DFT results

According to r2SCAN, GaInMgO6Zn2 in Pm (+1.5% biaxial strain in (001), no Poisson relaxation) has a harmonic average of the effective mass of holes over crystal directions of 1.002 m₀, an E(ε) − E(0) of 6.043 meV per atom and a half-trace of the in-plane stress tensor (compression negative) of 5.478 GPa.
According to r2SCAN, barium yttrium tantalate in P4/mmm has a calculated density of 6.972 g/cm^3, a mean NN distance of 2.217 angstrom, a unit-cell edge length a of 4.236 angstrom, a unit cell dimension c of 8.501 angstrom and a mean Y-site bond distance (CN = 6) of 2.188 angstrom.
At the SevenNet-0 (machine-learned potential) level, Al4As3InN2 in I-4m2 (remark: doubtful: it relaxed to a cell whose proportions differ from the given one's by over 8%) shows a ΔEf of -0.46 eV atom⁻¹.
According to PBEsol, K2MgS4Sn in P-42m has a calculated min. direct gap of 1.560 eV.